At the r2SCAN+U level, trigonal ZnSnVF₆ (P3̄1c, #163) shows an effective hole mass parallel to the ab plane of 24 m0 and an effective mass of holes in the c direction of 23 m0.

According to r2SCAN+rVV10, Mg3SnBr8 (R-3m) has an effective hole mass parallel to the ab plane of 0.96 m0 and an effective mass of holes in the c direction of 4.5 m0.

According to r2SCAN+rVV10, aleksite (PbBi₂Te₂S₂) has an effective hole mass parallel to the ab plane of 0.24 m0 and an effective mass of holes in the c direction of 0.29 m0.

At the r2SCAN+U level, monoclinic Ba₃CrHf₂O₉ (C2/m, #12) shows an effective mass of holes at an angle of 3° to [101̄] of 3.6 m0, a hole effective mass along the b axis of 4.2 m0 and an effective mass of holes at an angle of 22° to [101] of 11 m0.

At the r2SCAN+rVV10 level, monoclinic SrGeSe₃ (C2/m, #12) shows an effective mass of holes at an angle of 7° to [101] of 0.60 m0, a hole effective mass along the b axis of 1.0 m0 and a hole effective mass at 26° from the c axis of 1.1 m0.

At the r2SCAN+rVV10 level, rhombohedral RbKAl₂Br₈ (R3̄, #148) shows an effective hole mass parallel to the ab plane of 12 m0 and an effective mass of holes in the c direction of 5.9 m0.

According to r2SCAN+U, monoclinic Ba₃Fe₂Ta₆O₂₁ (C2/c, #15) has a hole effective mass along the b axis of 2.2 m0, a hole mass 2° off the a-axis of 5.0 m0 and a hole effective mass m_h* at 2° from the (001) normal of 19 m0.

According to r2SCAN+U, monoclinic Li₄ScCrO₆ (C2, #5) has a hole effective mass at 13 degrees from the direction perpendicular to the bc plane of 4.6 m0, a hole effective mass along the b axis of 6.3 m0 and a hole effective mass at 13° from the c axis of 15 m0.

According to r2SCAN+rVV10, monoclinic CsKNpS₃ (C2/c, #15) has a hole effective mass at 5° from the c axis of 2.4 m0, a hole effective mass along the b axis of 12 m0 and a hole effective mass at 5 degrees from the direction perpendicular to the bc plane of 14 m0.

At the r2SCAN+rVV10 level, monoclinic Rb₂NaTlBr₄ (P2/m, #10) shows a hole effective mass at 9° from the c axis of 1.1 m0, a hole effective mass along the b axis of 3.0 m0 and a hole effective mass at 9 degrees from the direction perpendicular to the bc plane of 3.9 m0.

According to r2SCAN, orthorhombic cadmium(II) chromate (Cmcm, #63) has a hole mass along the a-axis of 1.6 m0, a hole effective mass along the b axis of 1.6 m0 and an effective mass of holes in the c direction of 1.7 m0.

At the r2SCAN level, K3LuSb2O6 (P-3m1) shows an effective hole mass parallel to the ab plane of 1.1 m0 and an effective mass of holes in the c direction of 1.6 m0.

According to r2SCAN+rVV10, NaHoCdCl6 (P-31c) has an effective hole mass parallel to the ab plane of 12 m0 and an effective mass of holes in the c direction of 4.6 m0.

According to r2SCAN+rVV10, monoclinic C₁₀H₁₂Ag₂N₂O₆S₈ (P2₁/c, #14) has an effective mass of holes in the c direction of 1.7 m0 and a hole effective mass along the b axis of 8.0 m0.

According to r2SCAN+rVV10, orthorhombic RuOClF (Imm2, #44) has a hole effective mass along the b axis of 0.23 m0, a hole mass along the a-axis of 17 m0 and an effective mass of holes in the c direction of 41 m0.

At the r2SCAN+rVV10 level, trigonal GdYCBr₂ (P3m1, #156) shows an effective hole mass parallel to the ab plane of 1.2 m0 and an effective mass of holes in the c direction of 20 m0.